compound & case & functional & remark & result \\
\hline
near-interface C_O plus H in an a-HfO₂/a-In₃GaZn₂O₈ stack & 2.5 Å from interface 1 on the amorphous In₃GaZn₂O₈ side & hybrid DFT (HSE06) & one site in one model; a metastable level; the glass itself may hold the carrier; this method missed its lab check & transition level above valence band of amorphous In3GaZn2O8 (0/-1) 1.67 eV \\
C on O's site with added H near the interface of amorphous Al2O3 on amorphous In3GaZn2O8 & 0.3 Å into the amorphous Al2O3 from interface 1 & DFT (r2SCAN) & one site in one model; one charge is only metastable; the passivant doesn't stay bonded at the defect; includes a wider rearrangement of the stack; an unsure charge correction; the same calculation in HSE06 missed its lab check & transition level above valence band of amorphous In3GaZn2O8 (+5/+4) 2.99 eV \\